Calculated properties

formula; symmetry; case; functional; remark; result
gas-phase ligand exchange PtH(CH3)2Cp + AlH3 → PtH2(CH3)Cp + AlH2(CH3); -; -; transition-state theory with Eckart tunneling on PBE0-D3(BJ)//ωB97X-D3(BJ); not checked against measurements; "decadic logarithm of the reaction rate constant in cm³ per molecule per second at 100 °C in the high-pressure limit -17.9; decadic logarithm of the reaction rate constant in cm³ per molecule per second at 200 °C in the high-pressure limit -17.1; decadic logarithm of the reaction rate constant in cm³ per molecule per second at 300 °C in the high-pressure limit -16.5; decadic logarithm of the reaction rate constant in cm³ per molecule per second at 400 °C in the high-pressure limit -16.1"
uncovered (111) face of In₂O₃ in its bixbyite form; -; adsorbed atomic O, surface coverage 0.56 nm⁻²; r²SCAN on r²SCAN+rVV10 geometries; a bond of the surface opens; ΔE_vac relative to the adsorbate-free surface 0.27 eV
pristine monoclinic HfO₂(001); -; "C atom (bonded to 3 H and C; one of 2 alike) of intact adsorbed Ru(EtCp)2, surface coverage 0.95 nm⁻²"; r²SCAN ΔSCF on r²SCAN+rVV10 geometries; "its lab check passed, but had no case like this; the surface is metastable, as it has a lower form; partly dissociated, with a bond stretched by over 18%; a bond of the surface opens"; BE(C 1s) relative to E_vac of the surface prior to adsorption (single-line experimental calibration) 290.23 eV
ordered Hf₀.₅Zr₀.₅O₂; Pc; pair made of an Al-for-Zr substitution and a H interstitial defect, polar orthorhombic phase, Hf and Zr in alternate (001) planes, charge -1, spin 1/2, about C1 symmetry, nucleus: Hf with 7 O at 2.05 to 2.27 Å, 3.28 Å from the atom with the most spin; PBEsol on HSE06 geometries; this charge is never the stable one; atomic spin population (Voronoi partitioning) 0.113 electrons
the reaction Co(tmeda)Cl2* → Co(tmeda)Cl* + Cl* on Si-terminated CoSi2(111) precovered with 6.1 Co per nm²; -; 1.49 nm² cell, tmeda: tetramethylethylenediamine; harmonic transition-state theory on RPBE//rev-vdW-DF2; "an adsorbed state may be short-lived; the saddle has no imaginary mode on a rigid slab; may be too fast, as any rise to the separated fragments isn't counted"; "log10 of the rate constant of the forward reaction in s⁻¹ at 200 °C 12.4; log10 of the rate constant of the forward reaction in s⁻¹ at 300 °C 12.4; log10 of the rate constant of the forward reaction in s⁻¹ at 400 °C 12.4"
tetragonal MoSi₂; I4/mmm; La diffusion via vacancies, Si-substitutional, in a pair with V_Si, rich limits at Δμ_i = 0 or zero vacancy formation energy, whichever is reached first, without other compounds; PBEsol on r²SCAN geometries; "the same calculation in r2SCAN missed its lab check; may not be converged with the cell's size; diffusion in real samples may be far faster"; "activation energy of diffusion with equilibrium vacancies, Mo-rich 1.27 eV; activation energy of diffusion with equilibrium vacancies, Si-rich 2.17 eV"
a single Na adatom on Pt(100); -; -; transition-state theory on RPBE with r²SCAN+rVV10's prefactor; "the same calculation in r2SCAN+rVV10 missed its lab check on barriers; only a scale, as the barrier is under 3 kT"; hop frequency per pathway in the easiest direction at 400 °C 1.4e+11 s⁻¹
a-In–Ga–Zn–O with cation ratio In:Ga:Zn = 1:4:1; -; "O atom (bonded to 2 Ga and 2 Zn; 2.87 Å from the defect) at an O vacancy (charge +2; the missing O was bonded to 1 Ga and 2 Zn; nearest metals Ga at 2.2 Å, Zn at 2.4 Å, Zn at 2.6 Å, Ga at 3.2 Å and Ga at 3.5 Å)"; r2SCAN; "not checked against measurements; a learned potential made the glass; includes a lasting rearrangement of the glass; without the cell's charged background, about 0.2 eV higher per unit of positive charge; with the core hole its sign may differ"; "initial-state O 1s core-level shift (CLS) from the mean O binding energy in the defect-free film 0.58 eV; ΔE_B(O 1s, initial state) with respect to the same site in the defect-free cell 0.30 eV"
tungsten (100) surface, bare before adsorption, with 15.0 × 10¹⁴ F atoms/cm² adsorbed; -; reaction HF(g) → F(surface) + 1/2 H2(g), lateral cell area of 0.80 nm²; r²SCAN+rVV10; "this method missed its lab check; r2SCAN+rVV10's magnetism here may be an artefact"; mean ΔE_rxn from zero up to this coverage -1.68 eV
O vacancy with 2 added H atoms near the amorphous HfO₂/amorphous SiO₂ interface; -; a-SiO₂ side of interface 1, d = 5.5 Å; TASK; "one site in one model; shallow levels aren't counted; the passivant doesn't stay bonded at the defect; its depth differs with its charge"; "stable charge state at the VBM of amorphous HfO₂ 4 e; stable charge state with the Fermi level at the conduction band minimum of a-HfO₂ 0.00 e"
gaseous CoCp(CO)(thf)⁻; -; doublet, in loosely held pieces, anion of: carbonyl(cyclopentadienyl)(tetrahydrofuran)cobalt; ωB97X-D3(BJ); -; ZPVE 5.696 eV
amorphous gallium-zinc oxide (1:1 Ga:Zn); -; "Zn atom (neighbours O at 1.91, 1.94, 1.97 and 2.47 Å; nearest metal Ga at 2.80 Å; 2.73 Å from the defect) at an O vacancy (charge +2; the missing O was bonded to 2 Ga and 1 Zn; nearest metals Ga at 2.0 Å, Ga at 2.4 Å, Zn at 2.7 Å, Ga at 3.5 Å and Ga at 3.7 Å)"; HSE06 on r²SCAN geometries; "such values missed their lab check; a learned potential made the glass"; "C_Q (e²qQ/h) of ⁶⁷Zn 39.1 MHz; EFG tensor asymmetry 0.49"